Ni2Al3 in #164, Al vacancy defect (Vac_{Al}), aluminum site, Wyckoff 1a
functional: DFT (r2SCAN)
relaxation volume (180-site supercell): -5.1 Å³
distance from the vacant site to the nearest Ni atom: 2.38 Å

face-centered cubic aluminum, interstitial B (B_{i}), at the energy minimum of the migration path
functional: DFT (r2SCAN)
remark: the same calculation in PBEsol missed its lab check
relaxation volume: 11.0 Å³

hafnium disilicide in #63, Si vacancy defect (Vac_{Si}), Wyckoff multiplicity 4, site symmetry m2m, lowest such form found
functional: DFT (r2SCAN)
relaxation volume (108-site supercell): -4.5 Å³

CaF2 in Fm-3m, interstitial H, in the lowest form on its migration path
functional: DFT-PBEsol
remark: not checked against measurements
relaxation volume (charge +1, Fermi level at the valence band top): 6.9 Å³
relaxation volume (charge +1, Fermi level at the conduction band bottom): 17.7 Å³

InGaZnO4 in P2/m, Co on Ga's site, with its cations ordered, in its lowest form at each charge
functional: DD-r²SCAN
remark: not checked against measurements
relaxation volume (charge -1, Fermi level at the valence band top): 2.2 Å³
relaxation volume (charge -1, Fermi level at the conduction band bottom): -1.5 Å³

monoclinic gallium oxide, Ge replacing Ga complexed with interstitial H (Ge_{Ga}–H_{i}), global-minimum configuration found for each charge state
functional: DFT (r2SCAN)
remark: not checked against measurements
relaxation volume (charge 0): 3.9 Å³
slope of the formation energy with tensile biaxial strain in the (001) plane (charge 0): -14 meV/%
slope of the formation energy with tensile strain under uniaxial stress along [100] (charge 0): -40 meV/%

cubic indium oxide, Ru replacing In (Ru_{In}), global-minimum configuration found for each charge state
functional: DFT (r2SCAN)
remark: not checked against measurements
relaxation volume (charge +1, Fermi level at the valence band top): -5.5 Å³
relaxation volume (charge +1, Fermi level at the conduction band bottom): -0.1 Å³

baddeleyite-type hafnium oxide, Ti replacing Hf complexed with a Hf vacancy defect (Ti_{Hf}–Vac_{Hf}), at the energy minimum of the migration path
functional: DFT-PBEsol
remark: a rival form or path lies close; not checked against measurements
relaxation volume (charge -4, Fermi level at the valence band top): 10.6 Å³
relaxation volume (charge -4, Fermi level at the conduction band bottom): 4.6 Å³

beta-silicon nitride in #176, N vacancy defect (Vac_{N}), global-minimum configuration found for each charge state
functional: DD-r²SCAN
remark: not checked against measurements
relaxation volume (charge +1, Fermi level at the valence band top): -2.7 Å³
relaxation volume (charge +1, Fermi level at the conduction band bottom): -0.5 Å³
slope of the formation energy with tensile biaxial strain in the (001) plane (charge +1, Fermi level at the valence band top): 85 meV/%
slope of the formation energy with tensile strain under uniaxial stress along [100] (charge +1, Fermi level at the valence band top): 24 meV/%

hcp Ru in P63/mmc, Ga on Ru's site next to a vacancy of Ru, in the lowest form on its migration path
functional: DFT (r2SCAN)
remark: a rival form or path lies close; the same calculation in PBEsol missed its lab check
relaxation volume: -3.2 Å³

scandium trialuminide in #221, one He atom captured by the Sc monovacancy, He at a site neighboring 12 Al
functional: DFT (r2SCAN)
remark: rough, from a coarse k-mesh
relaxation volume: -2.9 Å³

HfZrO4 in Pc, interstitial H, an ordered alloy, in the lowest form on its migration path
functional: DFT (r2SCAN)
remark: a rival form or path lies close; not checked against measurements
relaxation volume (charge -1, Fermi level at the valence band top): 3.1 Å³
relaxation volume (charge -1, Fermi level at the conduction band bottom): 1.0 Å³

cubic Sc2O3 in Ia-3, interstitial F, in the lowest form on its migration path
functional: hybrid DFT (HSE06)
remark: not checked against measurements
relaxation volume (charge -1, Fermi level at the valence band top): 6.8 Å³
relaxation volume (charge -1, Fermi level at the conduction band bottom): 5.5 Å³

diamond cubic silicon, vacancy complexed with interstitial H (Vac_{Si}–H_{i}), global-minimum configuration found for each charge state
functional: DFT (r2SCAN)
remark: the spin is unsure
relaxation volume (charge -1, Fermi level at the valence band top): -7.2 Å³
relaxation volume (charge -1, Fermi level at the conduction band bottom): -4.4 Å³
slope of the formation energy with tensile biaxial strain in the (001) plane (charge -1, Fermi level at the valence band top): 55 meV/%
slope of the formation energy with tensile strain under uniaxial stress along [110] (charge -1, Fermi level at the valence band top, minimum over orientations): -2 meV/%
slope of the formation energy with tensile strain under uniaxial stress along [110] (charge -1, Fermi level at the valence band top, maximum over orientations): 53 meV/%

α-quartz silica, C replacing O complexed with interstitial F (C_{O}–F_{i}), global-minimum configuration found for each charge state
functional: DFT (r2SCAN)
remark: not checked against measurements
relaxation volume (charge 0): 18.5 Å³

zinc-blende GaAs in F-43m, Cu on Ga's site next to interstitial H, in its lowest form at each charge
functional: hybrid DFT (HSE06)
relaxation volume (charge 0): 6.2 Å³
slope of the formation energy with tensile biaxial strain in the (001) plane (charge 0, minimum over orientations): -63 meV/%
slope of the formation energy with tensile biaxial strain in the (001) plane (charge 0, maximum over orientations): -17 meV/%
slope of the formation energy with tensile strain under uniaxial stress along [110] (charge 0, minimum over orientations): -42 meV/%
slope of the formation energy with tensile strain under uniaxial stress along [110] (charge 0, maximum over orientations): 17 meV/%